Relaxed structures from a DFT study of interstitial Na at the Te core of the Frank partial of interstitial type in CdTe (F-43m)

They can include metastable forms and reference structures, such as a clean host or a free molecule. Learned potentials proposed many of the starting structures, and made any amorphous part.

The defect in the dipole's cell (Cd312NaTe312, charge -1), relaxed in r2SCAN:
625
Lattice="24.1519 -24.6526 0.0031 23.9229 24.6526 -0.1369 0 0 18.5481" pbc="T T T"
Cd 41.651 2.27 -0.071
Te 33.547 3.313 -0.064
Cd 35.856 5.05 -0.061
Te 28.046 7.083 -0.082
Cd 22.589 8.009 -0.068
Cd 30.722 8.099 -0.107
Te 22.674 10.862 -0.088
Cd 25.367 11.786 -0.104
Cd 17.413 12.191 -0.064
Cd 25.45 -22.222 0.019
Te 25.295 -19.399 -0.014
Cd 27.941 -18.438 0.006
Te 27.936 -15.618 -0.01
Cd 30.638 -14.789 0.015
Cd 22.639 -14.66 -0.015
Te 30.632 -11.966 -0.017
Te 22.633 -11.826 -0.023
Cd 33.401 -11.361 -0.033
Cd 25.304 -10.854 -0.02
Te 9.5 -9.504 -0.001
Te 33.354 -8.503 -0.031
Te 25.335 -8.014 -0.027
Cd 36.13 -7.954 -0.014
Cd 19.922 -7.155 -0.031
Cd 28.04 -7.119 -0.025
Cd 6.754 -5.126 -0.003
Te 36.078 -5.074 0.028
Te 19.944 -4.298 -0.038
Te 28.097 -4.267 -0.025
Cd 14.562 -3.556 0.035
Cd 30.838 -3.435 -0.02
Cd 22.618 -3.311 -0.034
Te 14.34 -0.748 -0.001
Te 22.619 -0.454 -0.049
Te 30.857 -0.548 0.01
Cd 33.582 0.348 -0.009
Cd 25.335 0.454 -0.03
Te 3.926 1.439 0.043
Te 17.021 3.348 0.027
Te 25.312 3.308 -0.042
Cd 28.033 4.225 -0.047
Cd 19.74 4.256 -0.022
Te 9.06 5.237 -0.041
Te 19.87 7.142 -0.05
Te 11.851 8.601 -0.013
Cd 14.692 8.771 -0.002
Te 14.637 11.65 -0.034
Cd 16.918 0.334 0.058
Cd 11.809 5.857 0.332
Cd 37.725 1.988 1.054
Te 10.71 -1.967 1.825
Cd 40.484 -1.377 2.023
Te 43.104 -2.345 2.128
Cd 8.039 -1.251 2.139
Te 8.121 1.559 2.12
Cd 15.955 -7.588 2.244
Te 40.231 -5.807 2.19
Cd 42.983 -5.151 2.178
Cd 10.74 -4.698 2.233
Te 16.042 -4.745 2.187
Te 40.317 1.405 2.223
Cd 5.436 2.395 2.24
Cd 45.541 2.392 2.169
Te 12.875 4.195 2.236
Te 37.395 4.511 2.237
Cd 39.954 5.765 2.155
Te 32.105 7.174 2.212
Cd 26.671 8.01 2.238
Cd 34.563 8.671 2.16
Te 26.725 10.859 2.215
Te 34.689 11.514 2.178
Cd 21.381 11.871 2.235
Cd 29.391 11.874 2.2
Te 21.416 14.709 2.208
Te 29.434 14.724 2.186
Cd 24.108 15.605 2.199
Cd 32.016 15.927 2.184
Cd 16.078 16.029 2.224
Te 24.115 18.437 2.179
Cd 26.77 19.423 2.186
Cd 24.143 23.235 2.176
Te 24.254 -23.247 2.346
Te 21.402 -19.444 2.308
Cd 24.03 -18.427 2.315
Te 16.008 -16.071 2.306
Te 31.941 -15.797 2.31
Te 23.97 -15.6 2.305
Cd 18.601 -14.893 2.297
Cd 26.634 -14.646 2.309
Te 34.683 -12.362 2.309
Te 18.641 -12.059 2.285
Cd 13.293 -11.776 2.318
Te 26.634 -11.813 2.299
Cd 29.341 -10.952 2.301
Cd 21.256 -10.924 2.291
Te 37.42 -9.046 2.3
Te 13.43 -8.945 2.325
Te 21.298 -8.077 2.286
Te 29.362 -8.112 2.294
Cd 32.111 -7.367 2.282
Cd 23.969 -7.081 2.29
Te 8.157 -5.909 2.312
Te 32.139 -4.497 2.299
Te 24.016 -4.232 2.282
Cd 18.553 -3.383 2.297
Cd 26.723 -3.323 2.292
Te 2.858 -2.394 2.346
Te 18.555 -0.505 2.273
Te 26.75 -0.467 2.289
Cd 29.473 0.428 2.325
Cd 21.232 0.476 2.272
Te 21.173 3.339 2.291
Te 29.442 3.294 2.272
Cd 23.902 4.224 2.279
Cd 32.139 4.273 2.251
Cd 15.644 4.593 2.276
Te 5.09 5.208 2.291
Cd 7.773 6.028 2.338
Te 23.969 7.078 2.25
Te 15.855 7.533 2.294
Cd 18.596 8.232 2.271
Te 18.653 11.093 2.254
Cd 13.336 12.739 2.285
Cd 34.921 -3.821 2.363
Te 34.899 -0.88 2.351
Cd 10.553 9.456 2.375
Cd 13.074 -0.455 2.528
Cd 37.067 0.027 4.022
Te 39.041 -2.051 4.352
Cd 38.907 -4.838 4.511
Cd 44.381 -1.419 4.453
Te 12.071 1.366 4.53
Te 44.277 1.389 4.467
Cd 9.436 2.286 4.543
Te 41.387 5.077 4.482
Te 35.962 7.901 4.479
Cd 30.726 8.1 4.533
Cd 38.492 9.258 4.494
Te 30.764 10.972 4.52
Cd 25.382 11.805 4.536
Cd 33.3 12.307 4.5
Te 25.436 14.65 4.516
Te 17.371 15.004 4.543
Cd 20.116 15.704 4.525
Cd 28.099 15.658 4.507
Te 20.126 18.524 4.495
Te 28.128 18.5 4.494
Cd 22.809 19.41 4.494
Te 22.854 22.238 4.473
Cd 25.622 -22.247 4.607
Te 25.334 -19.423 4.616
Cd 20.077 -18.519 4.622
Cd 27.981 -18.464 4.618
Te 20 -15.706 4.617
Te 27.942 -15.637 4.616
Cd 30.643 -14.806 4.615
Cd 22.633 -14.653 4.616
Te 14.7 -12.555 4.627
Te 30.631 -11.976 4.614
Te 22.625 -11.82 4.614
Cd 33.385 -11.31 4.615
Cd 17.249 -11.244 4.609
Cd 25.298 -10.851 4.612
Te 9.504 -9.509 4.635
Te 33.349 -8.467 4.611
Te 17.335 -8.4 4.592
Cd 12.028 -8.139 4.638
Te 25.333 -8.01 4.61
Cd 36.133 -7.948 4.625
Cd 19.919 -7.177 4.608
Cd 28.04 -7.116 4.611
Te 12.114 -5.314 4.643
Cd 6.815 -5.014 4.625
Te 19.968 -4.317 4.597
Te 28.096 -4.264 4.614
Cd 14.724 -4.127 4.588
Cd 30.838 -3.439 4.619
Cd 22.638 -3.307 4.603
Te 6.901 -2.177 4.623
Cd 4.189 -1.362 4.622
Te 14.884 -1.299 4.602
Te 22.65 -0.451 4.59
Cd 33.582 0.347 4.63
Cd 17.172 0.438 4.598
Cd 25.36 0.457 4.61
Te 4.134 1.458 4.591
Cd 41.626 2.278 4.561
Te 25.327 3.311 4.592
Te 33.544 3.311 4.576
Te 16.974 3.377 4.596
Cd 28.045 4.23 4.59
Cd 19.705 4.257 4.594
Cd 35.853 5.046 4.578
Te 9.113 5.087 4.61
Cd 11.982 5.411 4.621
Te 19.884 7.144 4.582
Te 28.051 7.086 4.558
Cd 22.601 8.014 4.57
Te 11.85 8.296 4.612
Cd 14.64 8.75 4.599
Te 22.692 10.87 4.55
Te 14.601 11.624 4.602
Cd 17.379 12.169 4.567
Te 36.08 -5.067 4.667
Na 10.285 -1.255 4.67
Te 30.856 -0.55 4.65
Cd 37.717 1.987 5.704
Cd 12.927 -0.458 6.514
Cd 40.481 -1.377 6.667
Te 40.23 -5.811 6.828
Cd 42.981 -5.153 6.816
Te 43.1 -2.347 6.77
Cd 45.555 2.391 6.757
Cd 39.954 5.767 6.798
Cd 34.564 8.668 6.803
Te 34.689 11.511 6.821
Cd 29.396 11.886 6.837
Te 21.416 14.708 6.842
Te 29.445 14.738 6.828
Cd 24.108 15.605 6.831
Cd 32.028 15.95 6.808
Te 24.119 18.438 6.81
Cd 26.774 19.421 6.8
Cd 24.151 23.234 6.767
Te 24.271 -23.247 6.881
Te 21.402 -19.446 6.933
Cd 24.028 -18.429 6.916
Te 31.945 -15.803 6.919
Te 23.968 -15.601 6.929
Cd 18.6 -14.893 6.936
Cd 26.632 -14.645 6.921
Te 34.684 -12.379 6.915
Te 18.639 -12.059 6.938
Cd 13.295 -11.788 6.941
Te 26.631 -11.812 6.928
Cd 29.337 -10.952 6.924
Cd 21.255 -10.924 6.936
Te 37.418 -9.052 6.938
Te 13.436 -8.956 6.943
Te 21.297 -8.077 6.931
Te 29.359 -8.111 6.93
Cd 32.108 -7.365 6.938
Cd 23.969 -7.08 6.928
Te 8.178 -5.877 6.944
Te 32.136 -4.496 6.943
Te 24.016 -4.23 6.929
Cd 18.595 -3.386 6.914
Cd 26.725 -3.321 6.934
Te 2.87 -2.394 6.904
Te 18.613 -0.503 6.904
Te 26.75 -0.465 6.94
Cd 21.286 0.485 6.92
Te 40.315 1.405 6.864
Cd 5.405 2.398 6.941
Te 21.186 3.345 6.898
Te 29.442 3.295 6.913
Cd 23.915 4.232 6.906
Cd 32.139 4.273 6.892
Te 37.395 4.514 6.877
Cd 15.641 4.586 6.893
Te 5.099 5.212 6.937
Cd 7.788 6.022 6.891
Te 23.973 7.084 6.893
Te 32.105 7.174 6.853
Te 15.855 7.522 6.903
Cd 26.675 8.017 6.876
Cd 18.596 8.228 6.891
Cd 10.561 9.435 6.863
Te 26.73 10.867 6.857
Te 18.651 11.089 6.882
Cd 21.379 11.87 6.864
Cd 13.334 12.733 6.925
Cd 16.076 16.024 6.86
Te 16.006 -16.069 6.955
Cd 15.981 -7.644 6.96
Te 16.099 -4.8 6.952
Cd 10.743 -4.608 7.011
Cd 34.92 -3.823 7.003
Te 34.895 -0.881 6.993
Cd 29.474 0.429 6.966
Te 8.098 1.546 6.985
Te 12.883 4.139 6.978
Cd 8.031 -1.262 7.092
Te 10.721 -1.886 7.612
Cd 37.061 0.029 8.662
Te 14.662 -0.921 8.847
Cd 11.879 5.774 8.938
Te 39.03 -2.058 8.989
Cd 38.903 -4.846 9.148
Cd 44.408 -1.421 9.08
Te 44.312 1.389 9.077
Te 41.399 5.07 9.114
Te 35.966 7.905 9.122
Cd 38.488 9.278 9.138
Cd 33.297 12.32 9.139
Cd 28.077 15.625 9.148
Te 20.136 18.53 9.13
Te 28.071 18.461 9.132
Cd 22.82 19.42 9.126
Te 22.888 22.249 9.091
Cd 25.471 -22.23 9.21
Te 25.296 -19.406 9.243
Cd 27.938 -18.439 9.224
Te 27.934 -15.619 9.239
Cd 30.637 -14.794 9.211
Cd 22.636 -14.658 9.247
Te 30.63 -11.97 9.239
Cd 33.399 -11.364 9.248
Cd 25.3 -10.852 9.245
Te 33.351 -8.506 9.248
Te 25.331 -8.01 9.248
Cd 28.037 -7.116 9.247
Cd 14.642 -3.807 9.161
Cd 17.181 0.441 9.187
Te 3.954 1.434 9.176
Cd 41.659 2.272 9.183
Te 25.317 3.312 9.232
Te 33.546 3.313 9.216
Te 17.047 3.377 9.18
Cd 28.037 4.23 9.229
Cd 19.783 4.27 9.218
Cd 35.857 5.047 9.221
Te 28.049 7.087 9.197
Te 19.873 7.15 9.219
Cd 22.596 8.016 9.211
Cd 30.725 8.104 9.172
Te 11.855 8.534 9.239
Cd 14.689 8.755 9.202
Te 22.676 10.868 9.189
Te 30.765 10.977 9.157
Te 14.63 11.633 9.239
Cd 25.37 11.792 9.176
Cd 17.406 12.181 9.199
Te 25.415 14.634 9.156
Te 17.381 15.013 9.18
Cd 20.126 15.711 9.161
Cd 20.083 -18.514 9.252
Te 20.001 -15.701 9.257
Te 14.682 -12.534 9.277
Te 22.629 -11.824 9.252
Cd 17.25 -11.27 9.275
Te 9.499 -9.496 9.269
Te 17.361 -8.425 9.289
Cd 12.066 -8.217 9.287
Cd 36.128 -7.957 9.262
Cd 19.932 -7.165 9.255
Te 12.226 -5.389 9.291
Cd 6.77 -5.133 9.265
Te 36.076 -5.077 9.304
Te 19.964 -4.304 9.252
Te 28.095 -4.265 9.255
Cd 30.836 -3.433 9.259
Cd 22.638 -3.308 9.252
Te 6.67 -2.31 9.291
Cd 4.019 -1.381 9.272
Te 22.638 -0.45 9.26
Te 30.854 -0.546 9.294
Cd 33.58 0.348 9.272
Cd 25.353 0.458 9.262
Te 9.093 5.237 9.271
Cd 9.202 2.469 9.432
Cd 37.739 1.981 10.342
Te 11.83 2.031 10.952
Cd 40.487 -1.377 11.291
Cd 13.489 -0.446 11.284
Cd 42.979 -5.154 11.449
Te 43.107 -2.346 11.391
Cd 45.524 2.389 11.404
Te 12.981 4.535 11.397
Cd 39.963 5.761 11.427
Cd 34.564 8.682 11.44
Cd 24.111 23.237 11.433
Te 24.238 -23.245 11.539
Te 40.228 -5.817 11.464
Te 15.996 -4.646 11.521
Te 10.806 -1.725 11.51
Te 40.342 1.406 11.488
Cd 5.06 2.434 11.549
Cd 32.138 4.277 11.529
Cd 15.919 4.531 11.525
Te 37.403 4.508 11.514
Cd 7.696 6.124 11.545
Te 23.965 7.076 11.53
Te 32.107 7.179 11.491
Te 15.798 7.466 11.549
Cd 26.67 8.013 11.515
Cd 18.568 8.195 11.536
Te 26.731 10.864 11.493
Te 18.622 11.056 11.525
Te 34.691 11.527 11.458
Cd 21.355 11.849 11.508
Cd 29.397 11.891 11.476
Te 21.398 14.689 11.483
Te 29.458 14.745 11.463
Cd 24.09 15.593 11.473
Cd 16.071 16.018 11.497
Cd 32.044 15.969 11.457
Te 24.102 18.427 11.451
Cd 26.758 19.408 11.454
Te 21.392 -19.448 11.57
Te 29.182 -19.406 11.561
Cd 24.015 -18.425 11.564
Te 16.017 -16.075 11.583
Te 31.906 -15.731 11.564
Te 23.967 -15.598 11.566
Cd 18.607 -14.892 11.585
Cd 26.629 -14.641 11.555
Te 34.684 -12.409 11.576
Te 18.648 -12.057 11.6
Cd 13.296 -11.761 11.607
Te 26.633 -11.81 11.562
Cd 29.338 -10.951 11.557
Cd 21.263 -10.922 11.573
Te 37.415 -9.066 11.574
Te 13.441 -8.924 11.629
Te 21.301 -8.074 11.579
Te 29.362 -8.111 11.562
Cd 15.94 -7.505 11.558
Cd 32.112 -7.368 11.559
Cd 23.973 -7.082 11.572
Te 8.209 -5.852 11.581
Cd 10.788 -4.579 11.569
Te 32.14 -4.498 11.575
Te 24.013 -4.232 11.575
Cd 34.922 -3.822 11.639
Cd 18.56 -3.381 11.562
Cd 26.722 -3.323 11.575
Te 2.821 -2.406 11.599
Cd 7.993 -1.331 11.561
Te 34.902 -0.881 11.63
Te 18.499 -0.493 11.555
Te 26.742 -0.468 11.587
Cd 29.467 0.43 11.608
Cd 21.203 0.471 11.563
Te 7.692 1.454 11.552
Te 21.165 3.336 11.557
Te 29.44 3.295 11.55
Cd 23.903 4.222 11.551
Cd 10.54 9.397 11.614
Cd 13.33 12.718 11.556
Cd 37.068 0.023 13.305
Te 39.05 -2.051 13.625
Cd 44.368 -1.415 13.722
Te 44.303 1.394 13.734
Te 22.84 22.239 13.739
Cd 38.909 -4.838 13.783
Te 14.5 -0.935 13.831
Cd 41.649 2.275 13.828
Te 33.548 3.313 13.85
Te 41.392 5.073 13.756
Te 28.048 7.084 13.832
Te 35.969 7.904 13.753
Cd 22.583 8.005 13.845
Cd 30.722 8.107 13.807
Cd 38.501 9.26 13.768
Te 22.673 10.858 13.824
Te 30.767 10.981 13.793
Cd 25.368 11.79 13.81
Cd 17.355 12.138 13.842
Cd 33.298 12.335 13.775
Te 25.419 14.633 13.789
Te 17.354 14.976 13.817
Cd 28.083 15.628 13.782
Cd 20.097 15.69 13.798
Te 20.114 18.512 13.767
Te 28.094 18.467 13.768
Cd 22.797 19.408 13.765
Cd 25.415 -22.238 13.888
Te 25.283 -19.41 13.889
Cd 20.082 -18.527 13.895
Cd 27.92 -18.431 13.889
Te 20.015 -15.714 13.894
Te 27.911 -15.612 13.886
Cd 30.601 -14.768 13.881
Cd 22.645 -14.656 13.89
Te 14.716 -12.551 13.901
Te 30.627 -11.947 13.882
Te 22.637 -11.824 13.89
Cd 33.394 -11.328 13.878
Cd 17.24 -11.182 13.9
Cd 25.309 -10.857 13.887
Te 9.512 -9.477 13.913
Te 33.354 -8.482 13.881
Te 17.308 -8.33 13.903
Cd 12.028 -8.074 13.924
Te 25.341 -8.016 13.886
Cd 36.135 -7.953 13.897
Cd 19.912 -7.155 13.89
Cd 28.047 -7.122 13.886
Cd 6.793 -5.108 13.91
Te 36.083 -5.072 13.939
Te 19.933 -4.293 13.892
Te 28.099 -4.27 13.89
Cd 14.64 -3.781 13.857
Cd 30.839 -3.439 13.894
Cd 22.613 -3.307 13.887
Te 6.782 -2.286 13.91
Cd 4.115 -1.395 13.9
Te 30.857 -0.55 13.926
Te 22.591 -0.449 13.894
Cd 33.581 0.349 13.903
Cd 17.065 0.368 13.894
Cd 25.316 0.451 13.895
Te 3.892 1.421 13.89
Cd 8.818 2.318 13.944
Te 16.995 3.349 13.902
Te 25.311 3.306 13.871
Cd 28.033 4.226 13.866
Cd 19.748 4.253 13.882
Cd 35.861 5.047 13.853
Te 8.885 5.136 13.886
Cd 11.683 5.336 13.897
Te 19.855 7.136 13.86
Te 11.812 8.229 13.881
Cd 14.608 8.699 13.879
Te 14.577 11.57 13.875
Te 12.128 -5.237 13.953
Cd 11.39 -0.997 14.113
Te 11.608 1.877 14.057
Cd 37.738 1.981 14.984
Cd 40.489 -1.377 15.942
Te 43.109 -2.344 16.05
Cd 24.104 23.238 16.049
Te 40.23 -5.814 16.1
Cd 42.982 -5.152 16.09
Te 40.34 1.406 16.135
Cd 45.518 2.388 16.067
Cd 39.963 5.764 16.073
Te 32.107 7.177 16.123
Cd 26.665 8.009 16.148
Cd 34.564 8.679 16.07
Cd 10.537 9.408 16.143
Te 26.728 10.86 16.127
Te 34.692 11.523 16.087
Cd 21.359 11.853 16.141
Cd 29.394 11.887 16.111
Te 21.399 14.692 16.114
Te 29.452 14.74 16.1
Cd 24.09 15.594 16.104
Cd 16.074 16.021 16.134
Cd 32.036 15.969 16.095
Te 24.099 18.428 16.082
Cd 26.756 19.406 16.082
Te 24.231 -23.244 16.233
Te 21.391 -19.449 16.217
Te 29.186 -19.396 16.215
Cd 24.013 -18.424 16.213
Te 16.015 -16.073 16.226
Te 31.903 -15.717 16.204
Te 23.969 -15.598 16.213
Cd 18.607 -14.892 16.204
Cd 26.632 -14.643 16.22
Te 34.685 -12.398 16.182
Te 18.65 -12.058 16.194
Cd 13.3 -11.771 16.2
Te 26.636 -11.812 16.209
Cd 29.341 -10.954 16.211
Cd 21.264 -10.921 16.207
Te 37.417 -9.061 16.209
Te 13.459 -8.936 16.191
Te 21.301 -8.074 16.2
Te 29.364 -8.113 16.207
Cd 15.922 -7.435 16.226
Cd 32.113 -7.37 16.205
Cd 23.972 -7.083 16.201
Te 8.2 -5.858 16.236
Te 15.943 -4.581 16.249
Te 32.14 -4.5 16.213
Te 24.011 -4.234 16.198
Cd 18.521 -3.365 16.204
Cd 26.72 -3.325 16.206
Te 2.811 -2.409 16.19
Te 18.445 -0.486 16.248
Te 26.741 -0.47 16.205
Cd 29.466 0.428 16.236
Cd 21.15 0.46 16.207
Cd 5.062 2.447 16.234
Te 21.158 3.329 16.201
Te 29.439 3.294 16.185
Cd 23.893 4.216 16.188
Cd 32.137 4.275 16.162
Te 37.403 4.511 16.15
Cd 7.703 6.141 16.228
Te 23.961 7.071 16.162
Te 15.81 7.492 16.203
Cd 18.576 8.206 16.185
Te 18.628 11.066 16.16
Cd 13.332 12.724 16.201
Cd 10.741 -4.491 16.331
Cd 34.922 -3.825 16.274
Cd 8.073 -1.415 16.269
Te 34.895 -0.885 16.261
Te 7.651 1.394 16.267
Cd 15.866 4.55 16.276
Te 12.943 4.644 16.436
Te 10.8 -1.694 16.652
Te 12.005 2.064 16.96
Cd 37.062 0.027 17.926
Cd 9.355 2.473 18.211
Te 39.034 -2.054 18.262
Cd 38.905 -4.842 18.419
Cd 44.408 -1.42 18.369
Te 44.306 1.39 18.396
Te 41.398 5.069 18.396
Te 35.966 7.907 18.386
Cd 38.489 9.281 18.402
Te 30.763 10.971 18.428
Cd 33.296 12.315 18.407
Te 25.408 14.628 18.423
Cd 28.07 15.62 18.413
Cd 20.13 15.715 18.436
Te 20.137 18.534 18.405
Te 28.059 18.453 18.406
Cd 22.821 19.423 18.406
Te 22.887 22.251 18.394
Cd 20.083 -18.518 18.539
Te 20.005 -15.705 18.527
Te 14.683 -12.532 18.534
Cd 17.243 -11.248 18.508
Te 17.348 -8.403 18.479
Cd 12.062 -8.213 18.519
Te 12.268 -5.402 18.522
Te 6.631 -2.315 18.522
Cd 3.999 -1.375 18.522
Te 17.384 15.022 18.454
